Calculated properties

second intermediate in the aqueous cleavage of the Si-N bond of Si(NH2)3-NH2 (a cluster model of silicon nitride) by HO2⁻ (keeping its O-O bond), 3 further explicit waters, etchant at 1 mol/L, associative path; at this point: adduct / ωB97M-V/SMD//B3LYP-D4 / Wiberg bond index of the Si–N bond to the leaving group 0.72 / intrinsic atomic orbital (IAO) charge on the Si center 1.71 e / intrinsic atomic orbital (IAO) charge of the departing nitrogen -1.02 e / bond order (Wiberg) of the new Si–O linkage 0.58
first transition state for cleavage of the Si–N bond in the SiCN cluster model Si(CH$_{3}$)$_{3}$-NHSiH$_{3}$ by OH⁻ in aqueous solution, 3 further explicit waters, etchant at 1 mol/L, associative path; at this point: Si-O forms / ωB97M-V/SMD//B3LYP-D4 / Wiberg bond index of the Si–N bond to the leaving group 0.59 / intrinsic atomic orbital (IAO) charge on the Si center 1.46 e / intrinsic atomic orbital (IAO) charge of the departing nitrogen -1.15 e / Wiberg bond order (WBO) of the forming silicon–oxygen bond 0.25
second intermediate in the aqueous cleavage of the Si-N bond of Si(OSiH3)2(NH2)-NHSiH3 (a cluster model of silicon oxynitride) by water (helped by H3PO4), 3 further explicit waters, etchant at 1 mol/L, associative path; at this point: adduct / ωB97M-V/SMD//B3LYP-D4 / Wiberg bond index of the Si–N bond to the leaving group 0.45 / intrinsic atomic orbital (IAO) charge on the Si center 1.85 e / intrinsic atomic orbital (IAO) charge of the departing nitrogen -0.93 e
first intermediate of Si-N bond cleavage by H$_{2}$F$_{3}$⁻ in the silicon nitride cluster model SiF$_{3}$-N(SiH$_{3}$)$_{2}$ in aqueous solution, 3 further explicit waters, etchant at 1 mol/L, associative path; at this point: adduct / ωB97M-V/SMD//B3LYP-D4 / Wiberg bond index of the Si–N bond to the leaving group 0.73 / intrinsic atomic orbital (IAO) charge on the Si center 2.00 e / intrinsic atomic orbital (IAO) charge of the departing nitrogen -1.34 e
fourth transition state in the aqueous cleavage of the Si-N bond of Si(NH2)3-NHSiF3 (a cluster model of silicon nitride) by HF with H3O⁺, 3 further explicit waters, etchant at 1 mol/L, its parts already together, associative path; at this point: Si-F forms / ωB97M-V/SMD//B3LYP-D4 / Wiberg bond index of the Si–N bond to the leaving group 0.73 / intrinsic atomic orbital (IAO) charge on the Si center 1.78 e / intrinsic atomic orbital (IAO) charge of the departing nitrogen -1.21 e / Wiberg bond order (WBO) of the forming silicon–fluorine bond 0.09
second intermediate species in hydrolytic Si–N bond scission aided by NH$_{3}$ in Si(NHSiH$_{3}$)$_{2}$(OH)-NHSiH$_{3}$ (a molecular model of silicon nitride) in aqueous medium, 3 further explicit waters, etchant at 1 mol/L, associative path; at this point: adduct / ωB97M-V/SMD//B3LYP-D4 / Wiberg bond index of the Si–N bond to the leaving group 0.69 / intrinsic atomic orbital (IAO) charge on the Si center 1.72 e / intrinsic atomic orbital (IAO) charge of the departing nitrogen -1.15 e
fifth transition state in the aqueous cleavage of the Si-N bond of Si(SiH3)(NH2)2-NHSiH3 (a cluster model of silicon-rich nitride) by HF, 3 further explicit waters, etchant at 1 mol/L, associative path; at this point: H transfer / ωB97M-V/SMD//B3LYP-D4 / Wiberg bond index of the Si–N bond to the leaving group 0.42 / intrinsic atomic orbital (IAO) charge on the Si center 1.47 e / intrinsic atomic orbital (IAO) charge of the departing nitrogen -0.94 e
the third transition state in the aqueous cleavage of the Si-N bond of Si(NH2)2F-NHSiH3 (a cluster model of silicon nitride) by acid hydrolysis with H3O⁺, no further explicit waters, etchant at 1 mol/L, associative path; at this point: Si-N breaks / ωB97M-V/SMD//B3LYP-D4 / Wiberg bond index of the Si–N bond to the leaving group 0.05 / intrinsic atomic orbital (IAO) charge on the Si center 1.96 e / intrinsic atomic orbital (IAO) charge of the departing nitrogen -1.03 e